Simulation summary

clean InP(110) slab, O atom (bonded to P and In of the surface; one of 2 alike) of reacted O3 (split into 3 × O (on In and P)), surface coverage 0.68 nm⁻²
functional: r²SCAN ΔSCF on r²SCAN+rVV10 geometries
remark: its lab check passed, but had no case like this; other products may be lower
O 1s core-level binding energy (CLBE, from the surface's pre-adsorption vacuum level, aligned to one measured peak): 535.58 eV

H atom elimination from SiH3I upon gas-phase electron capture to leave the SiH2I⁻ anion
functional: r²SCAN-D4//ωB97X-D3(BJ)
remark: not checked against measurements
thermodynamic threshold (T = 0 K): 1.59 eV

SiCl4 adsorbed on hydroxylated rutile SnO2(110), with 4.7 terminal OH and 4.7 bridging OH per nm², not dissociated, surface concentration 0.78E14 cm-2
functional: rev-vdW-DF2//r²SCAN+rVV10
remark: not checked against measurements; depends on the slab's thickness
adsorbate binding energy E_b (more negative = stronger binding): -0.37 eV

gas-phase ion-pair formation e⁻ + MnMe(CO)3 → Mn(CO)3⁺ + CH3⁻ + e⁻
functional: ωB97M-V//ωB97X-D3(BJ)
remark: not checked against measurements; a ground state's spin is unsure
thermodynamic threshold (T = 0 K): 8.31 eV

gas-phase dissociative ionization e⁻ + ZrCl4(SMe2) → ZrCl3(SMe2) + Cl⁺ + 2 e⁻
functional: PBE0-D3(BJ)//ωB97X-D3(BJ)
remark: not checked against measurements
thermodynamic threshold (T = 0 K): 17.64 eV

an isolated pair of neutral V and Sr atoms, lowest electronic state found, relative to the separate atoms
functional: scalar-relativistic r²SCAN
remark: not checked against measurements; r2SCAN's free V atom has a configuration that isn't the lowest in CCSD(T)
interaction energy ΔE_int at 2.6 Å: -0.609 eV

thermal ALD of Ir on Ir(111) from Ir(C2H4)2Cp, then H2, doses: 10 Pa for 2 s then 100 Pa for 10 s, with 5 s purges
functional: a mean-field microkinetic model on optB88-vdW//rev-vdW-DF2 (worse than guessing on published processes)
remark: this model missed its lab check; the model has no sink for the precursor's carbon, so any that stays limits growth; no growth of Ir, with solid C favoured; that may be false, as this functional puts deposition too far uphill
net Ir loading per cycle at T = 300 °C: 0.050 atoms/nm²

Cu in Fm-3m, in shear on (111) along [-1-12], other stresses relaxed
functional: r²SCAN
remark: past the first instability in r2SCAN
τ_true(γ = 14%): 7.07 GPa
τ_true(γ = 17.5%): 8.60 GPa
τ_true(γ = 21%): 9.68 GPa
τ_true(γ = 24.5%): 10.2 GPa
τ_true(γ = 28%): 10.3 GPa
τ_true(γ = 31.5%): 10.0 GPa